Calculated properties

LAK with a full core hole on r²SCAN geometries run on amorphous InGaZnO4, O atom (of a hydroxyl; neighbours Zn at 2.00 Å (which has 4 O), In at 2.17 Å (5 O); H at 0.970 Å; 0.97 Å from the defect) at interstitial H (charge +1; as a hydroxyl; nearest metals Zn at 2.4 Å, Ga at 2.5 Å, In at 2.8 Å, In at 2.9 Å and Zn at 2.9 Å), 1 eV broadening, energy scale calibrated to ZnO's measured peak (remark: not checked against measurements; a learned potential made the glass; includes a lasting rearrangement of the glass) finished: O K-edge absorption cross section at the 1st of 2 peaks = 1.28 Mb, peak absorption cross section at the oxygen K edge (2nd peak out of 2) = 0.48 Mb